Compound & Symmetry & Method & Remark & Result \\
\hline
K₂FrI₂Cl & Cm & TM & doubtful & directional harmonic mean hole mass ⟨1/mh*⟩⁻¹ 1.721 m₀ \\
magnesium peroxide & Cmcm & CHGNet 0.3.0 (machine-learned potential) & - & atomic volume 10.7 Å³ per atom \\
InAlCr₄B₄ & C2/m & OFR2 & - & atomic volume 9.9 Å³ per atom \\
W₂Cr₇V₃ & Immm & DFT (PBEsol) & - & heat of formation -0.05 eV/atom \\